{"compound": "bare Si(001) slab with the (2×1) reconstruction", "system": "band of the bend of GeH bonded to three Si (2 modes per cell) at the reacting site after the step NH3(g) → NH2* + H* (at neighbouring atoms of two dimers in one row (bare Ge and bare Ge)), simulation cell of 2.4 nm²", "method": "DFT-PBEsol", "remark": "the product may have lower forms", "intensity-weighted ⟨ν̃_harm⟩ [cm-1]": 528}
{"compound": "Ge(111) with 100% of its topmost atoms present as Ge–H (one H each)", "system": "band of the symmetric Hf-N stretch of N bonded to two C and Hf (mixed with the rock of CH3 bonded to N; symmetric N-C stretch of CH3 bonded to N; one mode per cell) at the reacting site after the step Ge-H* + Hf(NMe2)4 → Ge-Hf(NMe2)3* + HNMe2, simulation cell of 1.2 nm²", "method": "DFT-PBEsol", "remark": "the product may have lower forms", "harmonic vibrational frequency [cm-1]": 522}
{"compound": "β-Si3N4(0001) with 6.0 OH/nm² and 6.0 NH/nm²", "system": "band of the antisymmetric Si-N stretch of NH bonded to two Si (mixed with the bend of OH bonded to Si; one mode per cell) at the reacting site after the step O-H* + HfCl4 → O-HfCl3* + HCl, simulation cell of 1.5 nm²", "method": "r²SCAN+rVV10", "remark": "such values missed their lab check in r2SCAN+rVV10; the product may have lower forms", "harmonic vibrational frequency [cm-1]": 951}
{"compound": "OH-terminated amorphous InGaZnO4 (6.9 OH nm⁻²)", "system": "band of the O-H stretch of OH bonded to two Zn (one mode per cell) at the reacting site before the step O-H* + TiCl4 → O-TiCl3* + HCl, simulation cell of 1.2 nm²", "method": "r²SCAN+rVV10", "remark": "such values missed their lab check in r2SCAN+rVV10; one small patch, and a learned potential made the glass", "harmonic vibrational frequency [cm-1]": 3762, "anharmonic frequency (Morse estimate) [cm-1]": 3573, "harmonic band position after H → D exchange [cm-1]": 2739}
{"compound": "bare Ru(0001) surface", "system": "band of the symmetric C-H stretch of CH3 bonded to C (2 modes per cell) at the reacting site after the step ZnEt2 → ZnEt* + Et*, simulation cell of 1.0 nm²", "method": "r²SCAN+rVV10", "remark": "such values missed their lab check in r2SCAN+rVV10; the product may have lower forms", "intensity-weighted ⟨ν̃_harm⟩ [cm-1]": 2987, "anharmonic frequency (Morse estimate) [cm-1]": 2854, "harmonic band position after H → D exchange [cm-1]": 2146}
{"compound": "bare Al(111) surface", "system": "band of the bend of CH bonded to two C (mixed with the C-C stretch of CH bonded to two C; the 4th highest in wavenumber of 6 such; one mode per cell) at the reacting site after the step RuCp2 → Ru(C5H5)* + C5H5*, simulation cell of 1.1 nm²", "method": "rev-vdW-DF2", "remark": "such values missed their lab check in r2SCAN+rVV10; the product may have lower forms", "harmonic vibrational frequency [cm-1]": 978}
{"compound": "anatase (001) surface of TiO2, hydroxylated with 4.7 terminal OH per nm²", "system": "band of the O-H stretch of weakly hydrogen-bonded OH bonded to Ti (2 modes per cell), simulation cell of 1.3 nm²", "method": "DFT-PBEsol", "remark": "such values missed their lab check in r2SCAN+rVV10; the real surface's full reconstruction is left out", "intensity-weighted ⟨ν̃_harm⟩ [cm-1]": 3273}
{"compound": "OH-terminated amorphous SiO2 (4.1 OH nm⁻²)", "system": "band of the twist of CH2 bonded to C and N (mixed with the wag of CH2 bonded to C and N; the higher in wavenumber of 2 such; one mode per cell) at the reacting site before the step (O)2Hf(NEtMe)2* + H2O → (O)2Hf(NEtMe)(OH)* + HNEtMe (earlier: Hf(NEtMe)4 binds at O-H and loses NEtMe as HNEtMe, then the grafted group loses NEtMe as HNEtMe to another O-H), simulation cell of 1.5 nm²", "method": "rev-vdW-DF2", "remark": "such values missed their lab check in r2SCAN+rVV10; one small patch, and a learned potential made the glass", "harmonic vibrational frequency [cm-1]": 1306}